First-principles data

LAK on r2SCAN geometries gives an O atom (bonded to 1 Ga and 2 Zn; 3.27 Å from the defect) at an O vacancy holding one H (charge -1; as H on metal; the missing O was bonded to 1 In and 3 Zn; nearest metals Zn at 1.7 Å, In at 2.0 Å, Zn at 2.3 Å, Zn at 3.1 Å and Zn at 3.2 Å) in amorphous InGaZnO4 of low density (4.75 g/cm³) (remark: such values missed their lab check; a learned potential made the glass; it may ionize in a larger cell; metals trap two of the electrons, and in HSE06 such forms are almost never as stable as charge +1) a ¹⁷O quadrupole coupling C_Q (eQV_zz/h) of 4.26 MHz.

HSE06 on r2SCAN geometries predicts that an O atom (bonded to 3 In and 1 Ga; 3.46 Å from the defect) at an O vacancy holding two H (charge 0; as two H on metals; the missing O was bonded to 2 In and 2 Ga; nearest metals Ga at 2.1 Å, In at 2.1 Å, Ga at 2.2 Å, In at 2.5 Å and Ga at 3.3 Å) in a-In-Ga-O (cation ratio In:Ga = 3:1) (remark: such values missed their lab check; a learned potential made the glass) has a ¹⁷O quadrupole coupling C_Q (eQV_zz/h) of 1.11 MHz.

HSE06 on r2SCAN geometries gives an O atom (bonded to 3 Ga; 2.55 Å from the defect) at interstitial H (charge +1; as a hydroxyl; nearest metals Ga at 2.4 Å, Ga at 2.5 Å, In at 2.5 Å, Ga at 2.8 Å and Ga at 2.9 Å) in a-In-Ga-O (cation ratio In:Ga = 1:5) (remark: such values missed their lab check; a learned potential made the glass) a ¹⁷O quadrupole coupling C_Q (eQV_zz/h) of 5.77 MHz.

r2SCAN meta-GGA gives an O atom (bonded to 2 Ga and 1 Zn; 2.94 Å from the defect) at an O vacancy holding one H (charge +1; as H on metal; the missing O was bonded to 3 Ga; nearest metals Ga at 1.7 Å, Ga at 2.7 Å, Zn at 3.2 Å, Ga at 3.3 Å and Zn at 3.5 Å) in amorphous In-Ga-Zn oxide (In:Ga:Zn = 1:2:1) (remark: such values missed their lab check; a learned potential made the glass) a ¹⁷O quadrupole coupling C_Q (eQV_zz/h) of -5.14 MHz and a quadrupolar asymmetry parameter ηQ of 0.74.

HSE06 on r2SCAN geometries gives an O atom (neighbours Ga at 1.83 Å (which has 4 O), Ga at 1.84 Å (4 O), In at 2.32 Å (5 O); 2.65 Å from the defect) at interstitial H (charge -1; as H on metal; nearest metals Zn at 1.7 Å, In at 1.9 Å, Zn at 3.2 Å, Ga at 3.3 Å and Ga at 3.3 Å) in amorphous In-Ga-Zn-O (In:Ga:Zn = 1:1:2) (remark: such values missed their lab check; a learned potential made the glass; usually not the lowest form at this charge) a ¹⁷O quadrupole coupling C_Q (eQV_zz/h) of 5.01 MHz and a quadrupolar asymmetry parameter ηQ of 0.56.

HSE06 on r2SCAN geometries gives an O atom (bonded to 3 In; 2.50 Å from the defect) at interstitial H (charge -1; as a hydroxyl; nearest metals In at 2.5 Å, Zn at 2.6 Å, In at 2.7 Å, In at 2.7 Å and In at 3.0 Å) in amorphous In-Ga-Zn-O (In:Ga:Zn = 4:1:1) (remark: such values missed their lab check; a learned potential made the glass; it may ionize in a larger cell; metals trap two of the electrons, and in HSE06 such forms are almost never as stable as charge +1) a ¹⁷O quadrupole coupling C_Q (eQV_zz/h) of 3.98 MHz.

HSE06 on r2SCAN geometries gives an O atom (bonded to 3 In and 1 Ga; 3.41 Å from the defect) at an O vacancy (charge 0; the missing O was bonded to 3 In and 1 Ga; nearest metals Ga at 1.7 Å, In at 2.0 Å, In at 2.5 Å, In at 2.7 Å and In at 3.2 Å) in a-In-Ga-O (cation ratio In:Ga = 1:1) (remark: such values missed their lab check; a learned potential made the glass; it may ionize in a larger cell) a ¹⁷O quadrupole coupling C_Q (eQV_zz/h) of 2.18 MHz.

r2SCAN with semicore states predicts that an O atom (bonded to 2 In and 2 Zn at 1.96 to 2.18 Å) in a-In-Zn-O (cation ratio In:Zn = 1:5) (defect-free quenched configuration #1) (remark: such values missed their lab check; a learned potential made the glass) has a ¹⁷O quadrupole coupling C_Q (eQV_zz/h) of 1.61 MHz.

HSE06 on r2SCAN geometries gives an O atom (bonded to 3 In and 1 Zn at 1.97 to 2.30 Å) in a-In-Zn-O (cation ratio In:Zn = 1:1) (defect-free quenched configuration #4) (remark: such values missed their lab check; a learned potential made the glass; the sign means little, as η is near 1) a ¹⁷O quadrupole coupling C_Q (eQV_zz/h) of 1.98 MHz.

r2SCAN meta-GGA predicts that an O atom (bonded to 1 In and 2 Zn; to 1 In and 4 Zn without the defect; 3.76 Å from the defect) at interstitial H (charge +1; as a hydroxyl; nearest metals Zn at 2.3 Å, Zn at 2.4 Å, Zn at 2.4 Å, Zn at 2.6 Å and Zn at 2.6 Å) in a-In-Zn-O (cation ratio In:Zn = 1:3) (remark: such values missed their lab check; a learned potential made the glass) has a ¹⁷O quadrupole coupling C_Q (eQV_zz/h) of 3.21 MHz and a quadrupolar asymmetry parameter ηQ of 0.71.

LAK on r2SCAN geometries gives an O atom (bonded to 2 Ga and 1 Zn; 3.55 Å from the defect) at interstitial H (charge -1; as a hydroxyl; nearest metals Ga at 2.4 Å, Zn at 2.6 Å, In at 2.7 Å, Ga at 2.8 Å and In at 2.9 Å) in amorphous In-Ga-Zn-O (In:Ga:Zn = 3:2:1) (remark: such values missed their lab check; a learned potential made the glass; it may ionize in a larger cell; metals trap two of the electrons, and in HSE06 such forms are almost never as stable as charge +1) a ¹⁷O quadrupole coupling C_Q (eQV_zz/h) of 3.85 MHz.

r2SCAN meta-GGA gives an O atom (bonded to 2 Ga and 1 Zn; 3.90 Å from the defect) at interstitial H (charge +1; as a hydroxyl; nearest metals Zn at 2.4 Å, Zn at 2.5 Å, Ga at 2.6 Å, Zn at 2.7 Å and In at 2.7 Å) in amorphous In-Ga-Zn-O (In:Ga:Zn = 1:3:2) (remark: such values missed their lab check; a learned potential made the glass) a ¹⁷O quadrupole coupling C_Q (eQV_zz/h) of 5.25 MHz and a quadrupolar asymmetry parameter ηQ of 0.28.

r2SCAN meta-GGA predicts that an O atom (bonded to 1 Ga and 2 Zn; 3.39 Å from the defect) at an O vacancy (charge +2; the missing O was bonded to 2 Ga and 1 Zn; nearest metals Zn at 2.7 Å, Ga at 2.7 Å, Ga at 3.1 Å, Zn at 3.7 Å and Ga at 3.8 Å) in a-Ga-Zn-O (cation ratio Ga:Zn = 1:1) (remark: such values missed their lab check; a learned potential made the glass) has a ¹⁷O quadrupole coupling C_Q (eQV_zz/h) of 4.21 MHz and a quadrupolar asymmetry parameter ηQ of 0.72.

HSE06 on r2SCAN geometries predicts that an O atom (bonded to 1 In and 2 Ga at 1.81 to 2.19 Å) in amorphous In-Ga-Zn oxide (In:Ga:Zn = 2:3:1) (defect-free, quenched sample 1) (remark: such values missed their lab check; a learned potential made the glass) has a ¹⁷O quadrupole coupling C_Q (eQV_zz/h) of 5.83 MHz.

HSE06 on r2SCAN geometries gives an O atom (neighbours Ga at 1.84 Å (which has 4 O), Zn at 1.94 Å (4 O), In at 2.08 Å (5 O); 3.46 Å from the defect) at an O vacancy (charge +2; the missing O was bonded to 3 In and 1 Zn; nearest metals Zn at 2.1 Å, In at 2.5 Å, In at 2.8 Å, In at 2.9 Å and Zn at 3.2 Å) in amorphous In-Ga-Zn-O (In:Ga:Zn = 5:1:3) (remark: such values missed their lab check; a learned potential made the glass; includes a lasting rearrangement of the glass) a ¹⁷O quadrupole coupling C_Q (eQV_zz/h) of 3.60 MHz and a quadrupolar asymmetry parameter ηQ of 0.09.

HSE06 on r2SCAN geometries predicts that an O atom (bonded to 1 In and 2 Ga; 3.91 Å from the defect) at interstitial H (charge +1; as a hydroxyl; nearest metals Ga at 2.5 Å, Zn at 2.5 Å, In at 3.0 Å, Ga at 3.4 Å and In at 3.4 Å) in amorphous In-Ga-Zn-O (In:Ga:Zn = 1:4:1) (remark: such values missed their lab check; a learned potential made the glass) has a ¹⁷O quadrupole coupling C_Q (eQV_zz/h) of 6.27 MHz.